crystal	symmetry	system	theory	result
Y3InN	Pm-3m	on the lattice of Y3TiN	GGA-PBEsol	G_Hill 70.64 GPa; Hill-averaged Young's modulus 170.0 GPa; elastic modulus C11 195.9 GPa; elastic modulus C12 45.17 GPa; elastic modulus C44 67.66 GPa; Hill-averaged Poisson ratio 0.203
rhombohedral ordered In0.5Al0.5Se	R-3m	-	SevenNet-0 (machine-learned potential)	G_Hill 17.69 GPa; Hill-averaged Young's modulus 46.41 GPa; elastic modulus C11 79.13 GPa; elastic modulus C12 29.04 GPa; elastic modulus C13 23.55 GPa; elastic modulus C33 63.30 GPa
orthorhombic ordered Si0.5Sn0.5	Pnnm	-	r2SCAN meta-GGA	G_Hill 42.53 GPa; Hill-averaged Young's modulus 104.4 GPa; Hill-averaged Poisson ratio 0.228; HV (empirical estimate) 6.422 GPa; polycrystalline longitudinal sound velocity 5.173 km/s
ZrMnGe	P-62m	-	PET-OMat-S (machine-learned potential)	G_Hill 67.99 GPa; Hill-averaged Young's modulus 167.1 GPa; elastic modulus C11 174.1 GPa; elastic modulus C12 49.41 GPa; elastic modulus C13 79.66 GPa; elastic modulus C33 158.5 GPa